{"formula": "Ag₆SO₆", "sg": "R3̄, No. 148", "xc": "r2SCAN", "density [g/cm3]": 7.511, "average nearest-neighbor distance [Å]": 1.925, "a [Å]": 9.410, "cell parameter along the c axis [Å]": 6.705, "average distance from the S site to its 6 nearest neighbors [Å]": 1.705}
{"formula": "C₂H₆IN", "sg": "Pbca, No. 61", "xc": "HSE06+D3", "density [g/cm3]": 2.243, "average nearest-neighbor distance [Å]": 1.227, "a [Å]": 5.938, "unit-cell edge length b [Å]": 11.71, "cell parameter along the c axis [Å]": 14.56, "average distance from the N site to its 2 nearest neighbors [Å]": 1.456}